DFT results

LaHfGe3 (P6_3/mmc); DFT (r2SCAN); colour CIELAB (L*) 77; colour CIELAB (a*) 0.00; colour CIELAB (b*) 1; colour CIELAB (C*) 1